DFT results

At the r2SCAN+rVV10 level, Tl3Y3HfS8 (space group R-3m, #166) shows an energy above hull of 8 meV/atom, a cohesive energy of 5.17 eV/atom, a density of 5.48 g/cm³ and a formation energy with spin-orbit coupling of -1.710 eV/atom.
At the r2SCAN+rVV10 level, CsK3Te2 (space group Pmc21) shows an electrons per atom (filled shells, Te 5p) of 5.4 and a band centre from the valence band top (filled shells, Te 5p) of -0.40 eV.
At the r²SCAN level, Rh3Ga2Al (space group P4/mmm, #123) shows a mean Bader charge (Rh) of -1.14 e, a mean Bader charge (Ga) of 0.66 e and a mean Bader charge (Al) of 2.09 e.
At the r²SCAN level, Y8SiSe3S3 (space group R-3m) shows an elastic constant (C11) of 140 GPa, an elastic constant (C12) of 42.0 GPa, an elastic constant (C13) of 52.5 GPa, an elastic constant (C33) of 124 GPa, an elastic constant (C44) of 57.8 GPa and an elastic constant (C14) of -16.0 GPa.
According to r²SCAN, Ba3CaLa2Cu6O13 (space group Cm, #8) has a nearest neighbours (Cu–O) of 1.80 Å, a nearest neighbours (Ca–O) of 2.42 Å, a nearest neighbours (La–O) of 2.43 Å and a nearest neighbours (Ba–O) of 2.76 Å.
At the r²SCAN level, Pb3AlF9·H2O (space group P-1) shows a calculated least direct gap of 5.37 eV and a calculated band gap with spin-orbit coupling of 4.82 eV.
According to r²SCAN, Fe6Ge2N (space group P4/mmm, #123) has an absorption of a small sphere in water (400 to 700 nm) of 14 μm²/μm³ and an absorption of a small sphere in water (700 to 1350 nm) of 4.1 μm²/μm³.
According to r²SCAN, Pt2CuSn (space group I4/mmm) has an interband ε2 (0.5 eV) of 17, an interband ε2 (0.75 eV) of 13, an interband ε2 (1 eV) of 14, an interband ε2 (1.25 eV) of 12, an interband ε2 (1.5 eV) of 11 and an interband ε2 (2 eV) of 12.